Simulation summary

The (001) surface of NO2F in Cmcm was studied in r2SCAN+rVV10, where its surface energy equals 0.12 J/m2.

GaAl$_{4}$As$_{5}$ in No. 160 was studied in TASK, where its calculated excess of the least direct gap over the band gap in TASK equals 0.19 eV.

NaW2N3 in P63/mmc was studied in DFT (r2SCAN), where its density equals 11.38 g/cm³, its energy above competing phases equals -108 meV/atom, its cohesive energy equals 5.89 eV/atom and its states at Fermi level equals 0.14 per eV per atom.

Within DFT (r2SCAN), the (102) facet of WMoSi$_{4}$ in No. 123 is found to have a surface energy of 2.48 J/m2.

Mo$_{2}$O in No. 141 was studied in r2SCAN, from the Fermi surface, where its mean plasma frequency equals 4.83 eV.

Within DFT (r2SCAN), TiO(SeO3) in Pc is found to have an electronic permittivity by r2SCAN of 4.68.

Ni2SiO4 in Fd-3m (temperature: 300) was studied in Boltzmann equation in PET-OMat, on a structure that the potential relaxed and DFT didn't (remark: without scattering by spins), where its mean lattice thermal conductivity at 300 K by the Boltzmann equation in a learned potential equals 24.67 W/(m K), its lattice thermal conductivity in its best direction at 300 K by the Boltzmann equation in a learned potential equals 24.67 W/(m K), its lattice thermal conductivity in its worst direction at 300 K by the Boltzmann equation in a learned potential equals 24.67 W/(m K), its ratio of the best direction's lattice thermal conductivity to the worst's at 300 K by the Boltzmann equation in a learned potential equals 1.00, its mean lattice thermal conductivity with one isotope of each element at 300 K by the Boltzmann equation in a learned potential equals 25.27 W/(m K) and its lattice thermal conductivity along a at 300 K by the Boltzmann equation in a learned potential equals 24.67 W/(m K).

Within Boltzmann equation in PET-MAD, on a structure that the potential relaxed and DFT didn't, SrNi$_{4}$O$_{8}$ in No. 166 (temperature: 300) is found to have a mean lattice thermal conductivity at 300 K by the Boltzmann equation in a learned potential of 4.04 W/(m K), a lattice thermal conductivity in its best direction at 300 K by the Boltzmann equation in a learned potential of 4.92 W/(m K), a lattice thermal conductivity in its worst direction at 300 K by the Boltzmann equation in a learned potential of 2.27 W/(m K), a ratio of the best direction's lattice thermal conductivity to the worst's at 300 K by the Boltzmann equation in a learned potential of 2.16, a mean lattice thermal conductivity with one isotope of each element at 300 K by the Boltzmann equation in a learned potential of 4.06 W/(m K) and a mean width of the phonons, as a share of their frequency, at 300 K by the Boltzmann equation in a learned potential of 4.54 %.

K2AgAuS2 in C2/m was studied in r2SCANh, of the electrons alone, at long wavelengths, where its birefringence equals 0.418 and its refractive index equals 1.918.

Mo$_{2}$Te$_{3}$Se in No. 6 was studied in r2SCAN+rVV10, where its net magnetic moment equals 0.00 μB/atom.

The (120) surface of LaLuWB6 in Pbam was studied in DFT (r2SCAN), where its surface energy equals 2.28 J/m2.

Within strained cells' stresses (r2SCAN), Ag2ZnGeSe4 in I-4 (temperature: 600, bands: hse06, carriers: electrons, doping: 19) is found to have a longitudinal modulus, as AMSET was given it of 76 GPa.

BaCu2O4 in I41/a (temperature: 900, bands: hse06, carriers: electrons, doping: 19) was studied in strained cells' stresses (r2SCAN), where its longitudinal modulus, as AMSET was given it equals 157 GPa.

Experiment gives MgS (Fm-3m) a refractive index of 2.271 (at 589 nm, 298 K). rock-salt MgS (wavelength: 193) was studied in HSE06 with independent particles, at long wavelengths, where its long-wave refractive index by independent particles on HSE06's bands equals 2.22 and its long-wave birefringence by independent particles on HSE06's bands equals 0.000.

Experiment gives BeO (P63mc) a shear modulus of 143 GPa (density 2.84 g/cm3, not fully dense) and a Young's modulus of 380 GPa (ceramic, 298 K). Within r2SCAN+rVV10, BeO in Pnma is found to have a shear modulus of 144 GPa and a Young's modulus of 350 GPa.

Within DFT (r2SCAN), CsSrAsO3 in P213 is found to have a net magnetic moment of 0.00 μB/atom.

As measured, Lu2O3 (Ia-3) has a density of 9.4 g/cm³ (powder). Lu2O3 in Ia-3 (no spin) was studied in DFT (r2SCAN), where its density equals 9.51 g/cm³ and its cohesive energy equals 7.30 eV/atom.

Within DFT (r2SCAN), ZnBe4Se5 in R3m (temperature: 300, grain: 20) is found to have a lattice thermal conductivity in its best direction at 300 K by the Boltzmann equation in r2SCAN of 35.69 W/(m K), a mean lattice thermal conductivity with one isotope of each element at 300 K by the Boltzmann equation in r2SCAN of 36.34 W/(m K), a share of the heat-carrying phonons' scattering that is by four-phonon collisions at 300 K by the Boltzmann equation in r2SCAN of 7.5 %, a free path beyond which half of the heat is carried at 300 K by the Boltzmann equation in r2SCAN of 76.1 nm, a lattice thermal conductivity along a at 300 K by the Boltzmann equation in r2SCAN of 35.69 W/(m K) and a lattice thermal conductivity along b at 300 K by the Boltzmann equation in r2SCAN of 35.69 W/(m K).

Within DFT (r2SCAN), CuZnSe$_{2}$ in No. 122 is found to have a least plasma energy over polarisations of 3.49 eV, a ratio of the second-greatest to the greatest of the three principal plasma energies of 0.89, a share of sunlight that a flat surface absorbs of 53 %, a transmittance of daylight through a film 10 nm thick of 89 %, a plasmonic quality −ε1/ε2 at 633 nm of 0.00 and a reflectance at 633 nm of 12 %.

Within DFT (r2SCAN), tetragonal ZrOS in No. 129 is found to have a net magnetic moment of 0.00 μB/atom.

Within r2SCAN+U, ZnNi4O8 in P63mc is found to have a density of 5.74 g/cm³.

Within DFT-PBEsol, PdAu in I41/amd is found to have a resistivity at 300 K of a square wire 8 nm wide, with spin-orbit coupling of 23.1 μΩ cm.

Within r2SCAN+rVV10, the (011) facet of Ba$_{2}$Sr$_{2}$AsPH$_{2}$ in No. 4 is found to have a surface energy of 0.61 J/m2.

The (100) facet of LiFe$_{2}$F$_{7}$ in No. 14 was studied in r2SCAN+U, where its surface energy equals 0.34 J/m2.

Within Boltzmann equation in PET-MAD, on a structure that the potential relaxed and DFT didn't, ScO$_{2}$H in No. 62 (temperature: 300) is found to have a mean lattice thermal conductivity at 300 K by the Boltzmann equation in a learned potential of 14.56 W/(m K), a lattice thermal conductivity in its best direction at 300 K by the Boltzmann equation in a learned potential of 23.73 W/(m K), a lattice thermal conductivity in its worst direction at 300 K by the Boltzmann equation in a learned potential of 9.07 W/(m K), a ratio of the best direction's lattice thermal conductivity to the worst's at 300 K by the Boltzmann equation in a learned potential of 2.62, a mean lattice thermal conductivity with one isotope of each element at 300 K by the Boltzmann equation in a learned potential of 14.58 W/(m K) and a mean width of the phonons, as a share of their frequency, at 300 K by the Boltzmann equation in a learned potential of 1.53 %.

Within r2SCAN with independent particles and r2SCANh's gap, at 589 nm, Zn3Ti4Mo3O20 in P2/c (gap: own, wavelength: 589, thickness: 500) is found to have a refractive index at 589 nm, if that lies below the direct gap of 2.53 and a birefringence at 589 nm, if that lies below the direct gap of 0.232.

Within DFT (r2SCAN), Hf$_{3}$ZrTa$_{8}$Sb$_{3}$As in No. 25 is found to have a formation energy of -0.40 eV/atom.

Within r2SCAN+rVV10, the (2-1-11) facet of NF$_{3}$ in No. 147 is found to have a surface energy of 0.07 J/m2.

Within DFT (r2SCAN), Ni$_{3}$PdSi$_{4}$ in No. 11 is found to have a plasma energy in r2SCAN of 5.05 eV, a resistivity at 300 K of a square wire 8 nm wide in r2SCAN of 19.3 μΩ cm, a phonon-limited resistivity at 77 K by Ziman's formula in r2SCAN of 1.86 μΩ cm, a Drude lifetime of the electrons at 300 K of 13.6 fs, a rise of the phonon-limited resistivity with temperature at 300 K in r2SCAN of 0.380 % per K and a ratio of the highest to the lowest resistivity by direction in r2SCAN of 1.33.

Within DFT (r2SCAN), HoScS$_{3}$ in No. 62 (remark: 4f moments left out) is found to have a net magnetic moment of 0.00 μB/atom.

Within DFT (r2SCAN), TlAuGeTe3 in P4/mcc is found to have a density of 7.07 g/cm³, an energy above competing phases of 6 meV/atom and a cohesive energy of 2.87 eV/atom.

Within DFT (r2SCAN), Li$_{3}$CaHf$_{8}$Zr$_{4}$N$_{16}$ in No. 139 is found to have a shear modulus of 181 GPa and a Young's modulus of 436 GPa.